monoclinic HfO2, Hf vacancy defect (Vac_{Hf}), spin magnetic moments of 0 and 1 μB in charge states -2 and -3, respectively, metastable in charge state -3
functional: DFT (r2SCAN)
remark: one charge is never the lowest (negative U)
mass-weighted displacement ΔQ between charge states -2 and -3: 7.66 amu^½ Å
maximum ionic displacement between the -2 and -3 charge states: 1.13 Å